First-principles data

In$_{2}$MgN$_{6}$Si$_{2}$Zn (P1, triclinic) was studied in PBEsol, where its transverse speed of sound in a polycrystal equals 4.006 km/s and its elastic Debye temperature equals 581.7 K.
S$_{2}$SeY$_{4}$ (11$\bar{2}$0) (R$\bar{3}$m, rhombohedral) (7.7-Å-thick slab) was studied in r²SCAN, where its surface energy equals 1.10 J/m2.